Task: estimate the r²SCAN+D3(BJ)-ATM result for As substituting for S (next to 2 Cd and 2 Zn) in CdZn2S3 (space group I-4m2) (1 in 15) (remark: doubtful: it includes the strain energy of another functional's geometry).
Answer: substitution energy 2.62 eV

Task: estimate the DFT-LDA result for germanium-site antimony (SbGe) in Sn2HfGeN4 (space group Cm) (1/4 substitution) (remark: doubtful: it includes the strain energy of another functional's geometry).
Answer: substitution energy 2.75 eV